| compound | case | functional | remark | result |
|---|---|---|---|---|
| Cl-decorated regular Si-Si bond near the Si(001)/nitrided SiO₂ interface | d_int = 1.2 Å (in Si, from interface #1) | HSE06 hybrid DFT | one site in one model; not checked against measurements | passivation reaction energy (negative if exothermic) exchanging atoms with Cl2 molecules (Fermi level at mid-gap of Si) -0.27 eV; passivation reaction energy (negative if exothermic) from HCl, releasing 1/2 H2 (Fermi level at mid-gap of Si) 0.71 eV |
| missing O atom with Cl added, near the boundary of amorphous Al₂O₃ on amorphous SiO₂ | depth in a-Al₂O₃ = 0.6 Å, relative to interface 1 | r2SCAN meta-GGA | one site in one model; not checked against measurements | passivation reaction energy (negative if exothermic) exchanging atoms with Cl2 molecules (Fermi level at mid-gap of amorphous Al2O3) -2.08 eV; passivation reaction energy (negative if exothermic) from HCl, releasing 1/2 H2 (Fermi level at mid-gap of amorphous Al2O3) -1.12 eV |